DFT results

A C atom (bonded to 3 H and In, and to Ti of the surface) of intact adsorbed InMe3 on bare TiSi$_{2}$ (001) substrate (C54 phase) (coverage 0.64 per nm²) was studied in r²SCAN+rVV10 (remark: the thin slab distorts; the surface is metastable, as it has a lower form; at best metastable, as a reacted form is lower), where its shortest bond length C-H equals 1.09 Å, its longest bond length C-H equals 1.11 Å, its bond length C-In equals 2.40 Å, its bond length C-Ti (to the surface) equals 2.29 Å and its height above the adsorbate-free surface's top heavy atom equals 2.4 Å.
an interstitial H$_{2}$ molecule in amorphous In-Ga-Zn oxide (In:Ga:Zn = 3:1:1) (mean over sites beside voids) was studied in HISS + transition-state theory with r²SCAN prefactors (remark: a learned potential made the glass; not checked against measurements), where its log10 of the lowest-barrier hop's rate per second (charge 0, H2 moves to another place, at 100 °C) equals -2.5, its log10 of the lowest-barrier hop's rate per second (charge 0, H2 moves to another place, at 250 °C) equals 1.7 and its log10 of the lowest-barrier hop's rate per second (charge 0, H2 moves to another place, at 400 °C) equals 4.0.